Simulation summary

| crystal | symmetry | functional | L* value | CIELAB a* | b* value | C*$_{ab}$ |
|---|---|---|---|---|---|---|
| C$_{2}$Cr$_{3}$Ga$_{2}$Mo | P3m1 | DFT-r2SCAN | 77 | -1 | 4 | 4 |
| BaCuSn$_{3}$ | I4mm | DFT-r2SCAN | 81 | 1 | 1 | 2 |